Calculated properties

La2Pt4ZnSi3 (P-4m2) by r2SCAN meta-GGA -> formation enthalpy -1.1 eV per atom
monoclinic Ba4CdSn11O16 (Pm) by r²SCAN, without spin-orbit coupling, averaged at 300 K, over all directions -> average hole effective mass 1.02 m₀